First-principles data

[DFT-PBEsol] fluorite-type CoSi2 (space group Fm-3m), (111) surface, 15.3 Å film: surface energy σ = 1.7 J m-2
[DFT (LDA)] clinopyroxene MgGeO₃ (space group #15), (001)-oriented surface, 5.1 Å thick layer (remark: doubtful: it includes the strain energy of another functional's geometry): surface energy σ = 1.4 J m-2
[DFT (LDA)] Ge2 Pd1 Pt1 (space group #31), (010)-oriented surface, 5.7 Å thick layer (remark: doubtful: it includes the strain energy of another functional's geometry): surface energy σ = 1.7 J m-2
[PET-OMAD-S (machine-learned potential)] Cd4 Hg1 S5 (space group #119), (100)-oriented surface, 8.4 Å thick layer: surface energy σ = 0.4 J m-2
[PET-OMat-S (machine-learned potential)] Cd1 Na2 Se4 Sn1 (space group #12), (010)-oriented surface, 8.0 Å thick layer: surface energy σ = 0.1 J m-2
[DFT-PBEsol] KAlMo2O8 (space group P-3m1), (10-10) surface, 4.9 Å film (remark: doubtful: it includes the strain energy of another functional's geometry): surface energy σ = 2.0 J m-2
[EAM (force field)] L10 PdAu, (110)-oriented surface, 10.0 Å thick layer: surface energy σ = 1.3 J m-2
[DFT (LDA)] Al2 As3 Ga3 Sb2 (space group #119), (100)-oriented surface, 6.3 Å thick layer (remark: doubtful: it includes the strain energy of another functional's geometry): surface energy σ = 0.8 J m-2
[DFT-PBE] Ti2 W3 (space group #12), (100)-oriented surface, 6.4 Å thick layer (remark: doubtful: it includes the strain energy of another functional's geometry): surface energy σ = 3.4 J m-2
[DFT-PBEsol] TiSi2-type TiGe₂, (100)-oriented surface, 6.2 Å thick layer: surface energy σ = 1.8 J m-2
[DFT-PBEsol] C2 Ti1 V1 (space group #123), (110)-oriented surface, 16.8 Å thick layer: surface energy σ = 1.5 J m-2
[SevenNet-l3i5 (machine-learned potential)] Li2NbBiO6 (space group R-3), (11-20) surface, 7.9 Å film: surface energy σ = 0.9 J m-2
[DFT (LDA)] hexagonal close-packed Rh, (0001)-oriented surface, 11.0 Å thick layer (remark: doubtful: it includes the strain energy of another functional's geometry): surface energy σ = 2.6 J m-2
[vdW-DF-cx] Al2 Co1 Ni1 (space group #4), (001)-oriented surface, 18.3 Å thick layer (remark: doubtful: it includes the strain energy of another functional's geometry): surface energy σ = 2.8 J m-2
[DFT-PBE] B2 Co1 Ni1 (space group #26), (010)-oriented surface, 7.8 Å thick layer: surface energy σ = 2.3 J m-2
[SevenNet-l3i5+D3(BJ) (machine-learned potential)] M-YTaO₄ (space group #15), (010)-oriented surface, 5.5 Å thick layer: surface energy σ = 1.5 J m-2
[DFT-PBEsol] In1 Sc1 Se3 (space group #194), (11-20)-oriented surface, 8.6 Å thick layer: surface energy σ = 0.3 J m-2
[DFT-r2SCAN] As3 Nb2 P1 (space group #8), (010)-oriented surface, 8.3 Å thick layer: surface energy σ = 1.7 J m-2
[DFT (LDA)] E-phase TiNiSi, (001)-oriented surface, 7.0 Å thick layer (remark: doubtful: it includes the strain energy of another functional's geometry): surface energy σ = 3.2 J m-2
[DFT-r2SCAN] Pd1 Si1 (space group #129), (001)-oriented surface, 20.1 Å thick layer (remark: doubtful: it includes the strain energy of another functional's geometry): surface energy σ = 1.1 J m-2
[DFT (LDA)] orthorhombic NiGe (space group #62), (100)-oriented surface, 5.2 Å thick layer: surface energy σ = 2.0 J m-2
[DFT-PBE] marcasite FeTe₂ (space group #58), (001)-oriented surface, 9.7 Å thick layer (remark: doubtful): surface energy σ = 0.9 J m-2
[SevenNet-0 (machine-learned potential)] Co1 Ge1 Ni1 Si3 (space group #160), (11-20)-oriented surface, 5.7 Å thick layer: surface energy σ = 1.0 J m-2
[DFT-PBE] B1 N1 (space group #216), (110)-oriented surface, 6.4 Å thick layer (remark: doubtful: it includes the strain energy of another functional's geometry): surface energy σ = 2.8 J m-2
[DFT-PBEsol] hexagonal TaSi₂, (0001)-oriented surface, 4.4 Å thick layer: surface energy σ = 2.4 J m-2
[DFT-PBE] ilmenite-type ZnTiO₃, (11-20)-oriented surface, 7.6 Å thick layer (remark: doubtful: it includes the strain energy of another functional's geometry): surface energy σ = 0.9 J m-2
[PET-OMat-S (machine-learned potential)] Al7 Co1 (space group #10), (110)-oriented surface, 12.1 Å thick layer: surface energy σ = 0.7 J m-2
[PET-OMAD-S (machine-learned potential)] Cd2 Hg1 S1 Se2 (space group #44), (100)-oriented surface, 6.4 Å thick layer: surface energy σ = 0.3 J m-2
[DFT-PBE] B1 Ni2 (space group #140), (101)-oriented surface, 8.0 Å thick layer (remark: doubtful: it includes the strain energy of another functional's geometry): surface energy σ = 2.2 J m-2
[DFT-r2SCAN] breithauptite (NiSb), (10-10)-oriented surface, 3.4 Å thick layer (remark: doubtful: it includes the strain energy of another functional's geometry): surface energy σ = 0.9 J m-2
[DFT-PBEsol] NaZn2Ga2 (space group I4/mmm), (100) surface, 4.0 Å film (remark: doubtful: it includes the strain energy of another functional's geometry): surface energy σ = 0.9 J m-2
[revTPSS] t-Te, (0001)-oriented surface, 6.0 Å thick layer: surface energy σ = 0.2 J m-2